Computed values

* BaCu2O2 (space group I41/amd, tetragonal): HSE06 hybrid DFT theoretical minimum direct energy gap 2.61 eV, theoretical band gap including spin-orbit coupling 2.57 eV, crystal density 5.92 g/cm³, E_hull (compound itself excluded from the hull) -51 meV/atom
* Y6Ir2O (space group C2/m): Meep, on r2SCAN wire-grid polarizer extinction ratio at 365 nm 23.1 dB, TM transmittance of the wire-grid polarizer at 365 nm 65 %
* Zr5CuIn3 (space group P-62m, hexagonal): r2SCAN meta-GGA cell volume per atom 21 Å³ per atom
* Mg2AlCr3S8 (space group R-3m, rhombohedral), temperature: 300, mass of: Al, mass: 114.8: Boltzmann equation in the hybrid HSE06, with Al's mass set to 114.8 (remark: without scattering by spins) average κL at 300 K (HSE06 BTE, one element's mass modified) 13.73 W/m·K, largest principal value of the HSE06 BTE lattice thermal conductivity tensor at 300 K after mass substitution on one element 13.94 W/m·K, lattice thermal conductivity along the least conductive direction at 300 K (BTE, HSE06, atomic mass of one element changed) 13.63 W/m·K, phonon thermal conductivity anisotropy (highest/lowest direction) at 300 K from the Boltzmann equation in HSE06, with mass substitution on one element 1.02, average isotopically pure lattice thermal conductivity at 300 K (BTE, HSE06, atomic mass of one element changed) 13.87 W/m·K, a-axis phonon thermal conductivity κph at T = 300 K from HSE06 Boltzmann transport with one element's mass artificially changed 13.63 W/m·K
* Mn3Co4Si (space group I4/mmm, tetragonal): r2SCAN meta-GGA crystal density 7.97 g/cm³, E_hull (compound itself excluded from the hull) 39 meV/atom, energy of cohesion 4.44 eV/atom, DOS at EF 0.54 per eV per atom
* HgTeO3 (space group P-1, triclinic): HSE06, on the structure from r2SCANh optical dielectric constant ε∞ calculated with HSE06 4.35
* LuMoO4 (space group P2/c, monoclinic): r2SCAN, with HSE06's ε∞ highest Γ-point phonon frequency including LO–TO splitting 853 cm⁻¹
* Rb3Ga2As2 (space group R-3m): r2SCAN, from the optical spectrum free-carrier plasma frequency ωp 2.18 eV
* ZnZr4N3 (space group P63/mmc): r2SCAN meta-GGA crystal density 6.94 g/cm³, E_hull (compound itself excluded from the hull) 61 meV/atom, energy of cohesion 6.32 eV/atom, DOS at EF 0.41 per eV per atom
* B2 YAg: r2SCAN meta-GGA ρ(300 K) for 8 nm × 8 nm wire from r2SCAN 26.8 micro-ohm cm
* Na2AuAs (space group Cmcm, orthorhombic): strained cells' stresses (r2SCAN) longitudinal elastic stiffness given to AMSET 57 GPa
* In2S3 (space group R-3c): r2SCAN+rVV10 theoretical Kane energy parameter of the lowest vertical band-to-band transition 2.77 eV
* CuBe2GaTe4 (space group I-4, tetragonal), (102) surface plane: r2SCAN meta-GGA surface formation energy 0.4 J/m²
* Sr2Ga3 (space group Cmcm, orthorhombic): r2SCAN meta-GGA magnetization M 0.0 μB per atom
* Ba2Cd6Sn3 (space group P-62m), (10-10) surface: r2SCAN meta-GGA work function 3.0 eV
* SrZnPF (space group P4/nmm, tetragonal): r2SCAN meta-GGA crystal density 4.65 g/cm³, E_hull (compound itself excluded from the hull) -8 meV/atom, energy of cohesion 4.00 eV/atom